Computed values

compound, space group, system, theory, average DOS within approximately ±0.2 eV of the Fermi level [states/eV per atom]
RuNi4 (110) surface, "I4/m, #87", 7.9-Å-thick slab, HSE, 0.646